Computed values

crystal & system & theory & remark & internuclear distance of the rhodium-hydrogen bond [Å] & smallest bond length d(Rh–Rh) [Å] & maximum bond distance r$_{max}$(Rh–Rh) [Å] \\
\hline
adsorbate-free Rh (111) facet & surface Rh atom (bonded to H and 9 Rh; level with the adsorbate-free surface's top heavy atom; one of 4 alike) beside reacted PH3 (split into HP (on Rh) and 2 × H (on Rh)), coverage 1.01 per nm² & r²SCAN+rVV10 & other products may be lower & 1.87 & 2.62 & 2.75 \\